r2SCAN run on AlLa3Ge (#26) finished: rigidity modulus = 27 GPa, modulus of elasticity = 68 GPa
r2SCAN run on Au5Hf (#12) finished: rigidity modulus = 31 GPa, modulus of elasticity = 87 GPa
r2SCAN run on InSiS3 (P-31m) finished: rigidity modulus = 15 GPa, modulus of elasticity = 37 GPa
r2SCAN+U run on ilmenite-type SnMnO3 finished: rigidity modulus = 57 GPa, modulus of elasticity = 152 GPa